Q: What does rev-vdW-DF2 give for Ti(OiPr)4 adsorbed on bare TiN(111), ending in Ti (molecularly adsorbed at 0.68 per nm²) (remark: may include a change of the slab's magnetic state; at best metastable, as a reacted form is lower in r2SCAN+rVV10)?
A: The shortest bond from adsorbate Ti to surface Ti is 2.67 Å.